Compound  Space group  Case  Theory  Result  lab value
Zr4NiZn  I422  (321) surface, no spin  DFT (r2SCAN)  surface energy 1.84 J/m²  -
CuAlTeSe  Cc  -  DD-r2SCANH with spin-orbit coupling  theoretical band gap 2.25 eV  -
MgNiGe2O6  C2/c  -  a learned potential, on slabs that it relaxed and DFT didn't  mean surface energy of the equilibrium shape, from slabs that a learned potential relaxed and DFT didn't 1.25 J/m²; share of the equilibrium shape on its main form of face, from slabs that a learned potential relaxed and DFT didn't 46 %; flatness of the equilibrium shape, from slabs that a learned potential relaxed and DFT didn't 1.2; elongation of the equilibrium shape, from slabs that a learned potential relaxed and DFT didn't 1.249; sphericity of the equilibrium shape, from slabs that a learned potential relaxed and DFT didn't 0.90  -
ordered BeGe0.0625Si0.9375As2  I-4  -  r2SCANh  net moment 0.00 μB per atom  -
Hf2Pt3  I4/mmm  -  DFT (r2SCAN)  bulk modulus 201 GPa  -
NdCrO3  Pnma  -  r2SCAN+U  density 7.02 g/cm³; energy above competing phases -116 meV/atom  density 7.088 g/cm³ (perovskite, from unit-cell volume)
BaPdGe3  I4mm  -  r2SCAN+rVV10  volume 21.5 Å³ per atom  -
Y4AlSe2  R-3m  -  DFT (r2SCAN)  bulk modulus 64 GPa  -
BaV2O6  C222  -  DD-r2SCANH with spin-orbit coupling  excess of the least direct gap over the band gap by DD-r2SCANH 0.06 eV  -
TiNb4C4  C2  -  DFT (r2SCAN)  density 7.07 g/cm³; cohesive energy 7.49 eV/atom; states at Fermi level 0.365 per eV per atom  -
Zr3Si  P42/n  (510) surface plane  r2SCAN+rVV10  work function 3.61 eV  -
NaVO2F2  P21  -  the study of doping limits (r2SCAN, against HSE06's band edges)  p-type doping limit above the valence-band top 2.27 eV  -
Bi2GeTe4  R-3m  -  DFT (r2SCAN)  holes' distance to the next band at their edge 1.15 eV  -
Sr4Pd5Zn3  P-6m2  -  DFT (r2SCAN)  density 6.26 g/cm³; energy above competing phases 58 meV/atom; cohesive energy 3.24 eV/atom; states at Fermi level 0.43 per eV per atom  -
TlBiO3  R3c  -  hybrid DFT (HSE06)  least vertical distance from the electrons' band to the next, near its edge, in HSE06, up to 5 eV 1.26 eV  -
LiZr16As15  Im-3m  -  DFT (r2SCAN)  density 6.63 g/cm³; energy above competing phases 112 meV/atom; cohesive energy 5.41 eV/atom; states at Fermi level 0.43 per eV per atom  -